* AgAu2TaTe4 (No. 156): r2SCAN+rVV10 cell volume per atom 25 Å3/atom
* Ta2NbCo3Si3 (No. 62): r²SCAN ρ_calc 10.10 g/cm3, energy relative to competing phases -1 meV per atom, cohesive energy (E_coh) 6.30 eV per atom, N(EF) 0.23 per eV per atom
* Ba3BN3(210) surface (No. 123): r²SCAN specific surface energy 0.5 J m-2
* Cs16Ag8Bi7AuCl48 (No. 139): r²SCAN ρ_calc 4.22 g/cm3, energy relative to competing phases 9 meV per atom, cohesive energy (E_coh) 2.99 eV per atom, N(EF) 0.09 per eV per atom
* PbNdMgTaO6 (R3): r²SCAN G-modulus 67 GPa, modulus of elasticity 171 GPa
* Fe5AlSb2 (No. 139): r²SCAN ΔHf 0.0 eV per atom
* Mn5Ga3 (No. 65): r²SCAN bulk elastic modulus 79 GPa
* Cs2PrTe2I (No. 164): r2SCAN+rVV10 electron band mass 0.70 mₑ
* K2FeAlO4 (No. 29): r2SCAN+U ρ_calc 3.12 g/cm3, energy relative to competing phases 31 meV per atom
* L12 Ni3Ge (No. 221): r2SCAN+rVV10 G-modulus 102 GPa, modulus of elasticity 267 GPa
* LuSI(001) surface (No. 59): r²SCAN ionization potential (IP) 6.7 eV
* aluminum selenide(201) surface (No. 9): r²SCAN specific surface energy 0.4 J m-2
* magnesium pyrosulfate (No. 1): r²SCAN G-modulus 33 GPa, modulus of elasticity 77 GPa
* NaYMgGe2Se6 (P312): r2SCAN+rVV10 ρ_calc 4.27 g/cm3, energy relative to competing phases 23 meV per atom, cohesive energy (E_coh) 3.98 eV per atom
* LaGa6(010) surface (No. 63): r²SCAN work function Φ 3.8 eV
* NdZnAl3 (I4mm): r²SCAN cell volume per atom 20 Å3/atom
* Al2Te5 (No. 15): rev-vdW-DF2 ρ_calc 4.86 g/cm3
* KBa6CaBi3Te3 (No. 146): r2SCAN+rVV10 G-modulus 14 GPa, modulus of elasticity 34 GPa
* Sr4AgTe5 (No. 87): r²SCAN ρ_calc 5.11 g/cm3, energy relative to competing phases 132 meV per atom, cohesive energy (E_coh) 3.66 eV per atom, N(EF) 0.73 per eV per atom
* cadmium germanium arsenide (No. 26): r²SCAN cell volume per atom 25 Å3/atom
* CuHg3Be3AlTe8 (P-4), interstitial H: r2SCAN+rVV10, against HSE06's band edges depth of the donor charge transition level from the CBM 0.86 eV, acceptor level above the VBM 0.89 eV, deepest defect level measured from the nearest band edge 0.86 eV, H⁺ interstitial formation energy at the valence band edge 1.10 eV
* SiHSeF(20-1) surface (No. 6): r2SCAN+rVV10 (remark: may be polar) specific surface energy 0.2 J m-2
* zinc nitride (No. 166): r²SCAN G-modulus 35 GPa, modulus of elasticity 96 GPa
* silicon carbide (No. 160): r2SCAN+rVV10 ΔHf -0.3 eV per atom [observed: SiC (phase not stated): formation enthalpy = -65.3 kJ/mol (298 K, marked uncertain)]